Calculated properties

Calculations on an In atom (bonded to 5 O; 2.80 Å from the defect) at an O vacancy holding one H (charge -1; as H on metal; the missing O was bonded to 2 In and 1 Ga; nearest metals Ga at 1.5 Å, In at 1.7 Å, In at 2.3 Å, Ga at 3.8 Å and In at 3.9 Å) in a-In–Ga–Zn–O with cation ratio In:Ga:Zn = 2:1:1 with DFT (r2SCAN) (remark: such values missed their lab check, which had only other elements; a learned potential made the glass; metals trap two of the electrons, and in HSE06 such forms are almost never as stable as charge +1) yield a quadrupole coupling C_Q of ¹¹⁵In of -346 MHz and a field-gradient asymmetry η of 0.38.
With r2SCAN on HSE06 geometries, we obtain for Ni on In's site in bixbyite In2O3 [Ia-3] (charge 0, spin 1/2, on the In site with 6 O at a mean 2.18 Å, about Ci symmetry, nucleus: In with 6 O at 2.14 to 2.27 Å, 3.3 Å from the atom with the most spin, mean of 2 alike) a quadrupole coupling eQVzz/h of ¹¹⁵In of 157 MHz and a net spin on the atom (in its Voronoi cell) of 0.000 electrons.
Calculations on the gas-phase dissociative ionization e⁻ + IMe → C4H5N2 (SMILES C[N+]1=[C-][N]C=C1) + CH3⁺ + 2 e⁻ (parent molecule: 1,3-dimethylimidazol-2-ylidene) with B2GP-PLYP-D3(BJ)//ωB97X-D3(BJ) (remark: this method's mean absolute error is over its lab check's limit) yield a thermochemical threshold energy at 0 K of 12.93 eV.
With LAK on r2SCAN geometries, we obtain for an O atom (bonded to 4 Zn; 3.67 Å from the defect) at interstitial H (charge -1; as a hydroxyl; nearest metals Zn at 2.2 Å, Zn at 2.3 Å, In at 2.5 Å, Zn at 2.7 Å and Zn at 2.9 Å) in a-In–Ga–Zn–O with cation ratio In:Ga:Zn = 1:1:4 (remark: such values missed their lab check; a learned potential made the glass; metals trap two of the electrons, and in HSE06 such forms are almost never as stable as charge +1; includes a lasting rearrangement of the glass; the sign means little, as η is near 1) a quadrupole coupling C_Q of ¹⁷O of 2.21 MHz.
Calculations on an In atom (bonded to 6 O at 2.16 to 2.30 Å) in a-In–Ga–Zn–O with cation ratio In:Ga:Zn = 2:2:1 (defect-free, quenched sample 5) with DFT (r2SCAN) (remark: such values missed their lab check, which had only other elements; a learned potential made the glass) yield a quadrupole coupling C_Q of ¹¹⁵In of -133 MHz and a field-gradient asymmetry η of 0.64.
With r2SCAN+rVV10, we obtain for Si(100)-(2×1) with one OH and one H on each dimer (OH all on the same side of the row) and adsorbed MoOCl4 (coverage 0.85 per nm², reacted: split into MoCl4 (on O) and O (on Si), 1 Mo-O bond opened) (remark: not checked against measurements; other products may be lower) a reactive adsorption energy from the gas (negative if exothermic) of -2.98 eV.
With optB88-vdW//r2SCAN+rVV10, we obtain for (cyclopentadienyl)tris(dimethylamido)hafnium adsorbed on a full inhibitor layer of isopropanol (bound by iPrOH + OH* → C3H7O* + H2O; 5.0 per nm²) on amorphous HfO2 with 6.7 OH per nm² (1.19 nm² cell) (remark: not checked against measurements; one patch of a glass that a learned potential made) a molecular adsorption energy (negative if bound) of -1.03 eV.
Calculations on missing O atom near the interface of amorphous SiO2 with amorphous InGaZnO4 (1.3 Å into the amorphous InGaZnO4 from interface 1, at a site bonded to 1 Ga + 2 In) with HISS (remark: one site in one model; not converged with the cell's size; a lower structure may be missing; the same calculation in HSE06 missed its lab check) yield an effective correlation energy U (charge +1) of -1.37 eV.
Calculations on the etch step (*Ge)2(*SiH)Ge(OH) + H2O(g) → (*Ge)(*SiH)Ge(OH)2 + *GeH (H2O breaking the Ge-Ge back bond) on H-terminated Si0.5Ge0.5(100)-(2×1) with one H per dimer atom (1.22 nm² cell) with RPBE//r2SCAN+rVV10 (remark: r2SCAN+rVV10 missed its lab check on barriers; one random arrangement of the alloy) yield an activation barrier (from the adsorbed state) of 1.61 eV, a transition-state energy (relative to the separated reactants) of 1.58 eV and a reverse barrier of 0.79 eV.
Calculations on the reaction [CHO2]* + HfCp(NMe2)3 → NMe2* + [CHO2]Hf(C5H5)(NMe2)2* (HfCp(NMe2)3 = (cyclopentadienyl)tris(dimethylamido)hafnium) at a full inhibitor layer of HCOOH (bound by HCOOH → CHO2* + ½ H2; 6.7 per nm²), less one molecule per cell, on bare Cu(111) (1.48 nm² cell) with optB88-vdW//r2SCAN+rVV10 (remark: not checked against measurements) yield a reaction energy (from the separated reactants to the adsorbed products) of -1.47 eV.
With RPBE, we obtain for a single aluminum adatom on the aluminum-terminated (100) face of CsCl-structured RuAl (ideal cut, lowest-energy termination) (remark: the same calculation in r2SCAN missed its lab check on pure metals' adatoms; uses lower magnetic states in which it wasn't relaxed) a migration barrier of 0.35 eV and an activation energy of diffusion, formation plus migration (stoichiometric crystal at 300 °C) of 2.23 eV.
With ωB97X-D3(BJ), we obtain for gaseous Ta(iPr)Cl4⁻ (doublet, anion of: tetrachloro(isopropyl)tantalum) a Hirshfeld charge on the Ta atom of 0.45 e, a Hirshfeld charge on the isopropyl ligand of -0.27 e, a least positive Hirshfeld charge on one Cl atom of -0.34 e, a most positive Hirshfeld charge on one Cl atom of -0.26 e, a Hirshfeld spin population on the Ta atom of 0.78 and a Hirshfeld spin population on the isopropyl ligand of 0.04.
Calculations on the gas-phase dissociative ionization e⁻ + GaMe2(CH2SiMe3) → GaMe2⁺ + CH2SiMe3 + 2 e⁻ with ωB97M-V//ωB97X-D3(BJ) (remark: not checked against measurements) yield a thermochemical threshold energy at 0 K of 9.19 eV.
With optB88-vdW//r2SCAN+rVV10, we obtain for the reaction N-H* + RuCpEt(CO)2 → N-RuEt(CO)2* + CpH (RuCpEt(CO)2 = dicarbonyl(cyclopentadienyl)(ethyl)ruthenium) at a full inhibitor layer of acetic acid (bound by AcOH + NH2* → C2H3O2* + NH3; 4.3 per nm²), less one molecule per cell, on amorphous Si3N4 with 4.3 NH2 and 4.3 NH per nm² (1.16 nm² cell) (remark: not checked against measurements; its edge-sharing tetrahedra may be unusually reactive; one patch of a glass that a learned potential made; the slab has a lower form) a transition-state energy (relative to the separated reactants) of 1.37 eV, an activation barrier (from the adsorbed state) of 2.40 eV, a shift of the transition-state energy by the inhibitor (inhibited less uninhibited surface, each at its best site) of 0.75 eV, a reaction energy (from the separated reactants to the adsorbed products) of 0.81 eV and a reaction energy (from the separated reactants to the separated products) of 1.22 eV.
Calculations on the reaction Al(CH3)2(Cp)* → Al(CH3)2* + (Cp)* on Al-terminated θ-CuAl2(001) with RPBE//rev-vdW-DF2 (remark: DFT didn't follow the whole path; the reactant is unbound in this method, so this means little; the top lies below the separated reactants or products) yield an activation barrier from the adsorbed reactant of -0.01 eV.
With RPBE on rescaled r2SCAN geometries, we obtain for hexagonal vanadium disilicide (VSi2) [P6222] (remark: not checked against measurements) a bulk ballistic conductance per area at 300 K (along [1-210]) of 0.417 ×10¹⁵ S/m².
Calculations on the gas-phase reaction CH3C(NH)NH2 → NH2CNH + CH3 with rev-vdW-DF2//PBE0-D3(BJ) (remark: not checked against measurements) yield a reaction enthalpy at 298 K of 361.9 kJ/mol.
With RPBE//rev-vdW-DF2, we obtain for the loss of one H atom from adsorbed RuH2(PF3)2 to the Ru(0001) surface, leaving RuH(PF3)2* and H* (remark: a ligand is bound by another atom than usual) an activation barrier from the adsorbed reactant of 0.13 eV.
Calculations on interstitial Na (Na_i) in α-alumina [R-3c] (charge +1, no free-carrier scattering, averaged over directions) with HSE06 (partly with r2SCAN force constants) + T-matrix and Boltzmann transport (remark: the same calculation in r2SCAN missed its lab check on dopants that give free carriers; the defect's scattering is probably a little low) yield a lattice thermal conductivity at 300 K (1e17 defects/cm³) of 37.3 W/(m K), a lattice thermal conductivity at 300 K (1e18 defects/cm³) of 37.3 W/(m K), a lattice thermal conductivity at 300 K (1e19 defects/cm³) of 36.6 W/(m K), a lattice thermal conductivity at 300 K (1e20 defects/cm³) of 32.3 W/(m K) and a lattice thermal conductivity at 300 K (1e21 defects/cm³) of 21.2 W/(m K).
With PBE0-D3(BJ)/SMD//B3LYP-D4 with no outer waters, we obtain for the ligand exchange reaction [Ru(H2O)6]³⁺ + C2F3O2⁻ → [Ru(C2F3O2)(H2O)5]²⁺ + H2O in water (ligand, in any protonation state: trifluoroacetate) (remark: the same calculation in ωB97M-V/SMD missed its lab check; the method's mean absolute error on like measurements is 8.8 log units) a log10 of the binding constant at 25 °C of 9.2.
Calculations on the aqueous cleavage of the Si-O bond of Si(OH)F2-OSiH3 (a cluster model of SiO2) by water (helped by NH3) (3 further explicit waters, etchant at 1 mol/L, associative path) with B3LYP-D4/C-PCM (remark: this method missed its lab check) yield a Gibbs energy rise at 25 °C (between the two points that set ωB97M-V's barrier) of 51.9 kJ/mol.
Calculations on polar orthorhombic (Pca21) HfO2 with Al on 6.25% of the cation sites and compensating vacancies on 1.56% of the O sites, with the dopants filling adjacent cation planes in turn, normal to the polar phase's c axis (stress-free, Hf30Al2O63 cell, lowest unconstrained path found for polarization reversal in 32 formula units) with r2SCAN+rVV10 yield a volume per cation site (at the transition state) of 33.01 Å³ and a calculated band gap (at the transition state) of 4.72 eV.
With ωB97M-V//PBE0-D3(BJ), we obtain for gaseous CdI a ground-state spin multiplicity of 2.
With r2SCAN+rVV10, we obtain for Ga single atom on suspended monolayer h-BN containing a four-atom vacancy cluster (N + 3 nearest neighbours) (where it lands, in a periodic sheet of 68 atoms) a highest filled level relative to the vacuum (on the atom's side) of -6.05 eV and a lowest empty level relative to the vacuum (on the atom's side) of -4.90 eV.